Calculated properties

Q: What does r2SCAN+SOC give for negative charge carriers (e⁻) in Ba<sub>3</sub>Sn<sub>2</sub>O<sub>7</sub> in #65?
A: The Seebeck coefficient at 600 K and a carrier concentration of 1e+18 cm⁻³ is -446 uV/K, the Seebeck coefficient at 600 K and a carrier concentration of 1e+19 cm⁻³ is -252 uV/K and the Seebeck coefficient at 600 K and a carrier concentration of 1e+20 cm⁻³ is -94 uV/K.